Calculated properties

According to DFT (r2SCAN), VRh₂Ir₈ (C2/m) has a shortest Ir–Ir distance of 2.64 Å, a minimum vanadium–iridium bond distance d_min of 2.67 Å and a minimum rhodium–iridium bond distance d_min of 2.70 Å.

At the DFT (r2SCAN) level, Ca₂Fe₂C₃ (C2/m) shows a minimum iron–carbon bond distance d_min of 1.74 Å and a minimum calcium–carbon bond distance d_min of 2.49 Å.

At the r2SCAN+rVV10 level, ordered Sr₂.₅Ca₀.₅Sb₂ (C2/m) shows a minimum strontium–antimony bond distance d_min of 3.25 Å and a minimum calcium–antimony bond distance d_min of 3.31 Å.

According to DFT (r2SCAN), TmCo₂Ge₂ (I4/mmm) has a minimum cobalt–germanium bond distance d_min of 2.32 Å and a minimum thulium–germanium bond distance d_min of 3.04 Å.

According to DFT (r2SCAN), La₄CeTh₃N₈ (R3̄m) has a minimum thorium–nitrogen bond distance d_min of 2.53 Å, a minimum cerium–nitrogen bond distance d_min of 2.57 Å and a minimum lanthanum–nitrogen bond distance d_min of 2.67 Å.

According to DFT (r2SCAN), Cr₃N (C222₁) has a minimum chromium–nitrogen bond distance d_min of 1.96 Å.

At the DFT (r2SCAN) level, TiPt₈Cu₂ (C2/m) shows a minimum platinum–copper bond distance d_min of 2.67 Å and a minimum titanium–platinum bond distance d_min of 2.71 Å.

According to DFT (r2SCAN), Ca₂Ag₃Ga₂ (C2/m) has a minimum silver–gallium bond distance d_min of 2.69 Å and a minimum calcium–gallium bond distance d_min of 3.09 Å.

According to r2SCAN+rVV10, Sr₂SnBi₂ (P4/mbm) has a shortest Bi–Bi distance of 3.14 Å, a minimum tin–bismuth bond distance d_min of 3.31 Å and a minimum strontium–bismuth bond distance d_min of 3.34 Å.

At the DFT (r2SCAN) level, Rb₃Ho(AsO₄)₂ (P3̄m1) shows a minimum arsenic–oxygen bond distance d_min of 1.65 Å, a minimum holmium–oxygen bond distance d_min of 2.23 Å and a minimum rubidium–oxygen bond distance d_min of 2.69 Å.

At the r2SCAN+U level, RbCo₂O₄ (Pmmn) shows a minimum cobalt–oxygen bond distance d_min of 1.87 Å and a minimum rubidium–oxygen bond distance d_min of 2.73 Å.

According to r2SCAN+rVV10, Y₄Se₃S₂ (C2/m) has a minimum yttrium–sulfur bond distance d_min of 2.67 Å and a minimum yttrium–selenium bond distance d_min of 2.86 Å.

At the DFT (r2SCAN) level, SmCuGa3 (I4mm) shows a minimum copper–gallium bond distance d_min of 2.35 Å and a minimum samarium–gallium bond distance d_min of 3.09 Å.

At the r2SCAN+rVV10 level, C₂₀H₂₄Cl₄N₂O₄Pd (P1̄) shows a minimum hydrogen–chlorine bond distance d_min of 2.18 Å and a minimum palladium–chlorine bond distance d_min of 2.31 Å.

According to r2SCAN+rVV10, BaSn₂O₃ (C2/m) has a minimum tin–oxygen bond distance d_min of 2.07 Å and a minimum barium–oxygen bond distance d_min of 2.69 Å.

According to DFT (r2SCAN), Mg5In3 (Fmmm) has a minimum magnesium–indium bond distance d_min of 3.10 Å.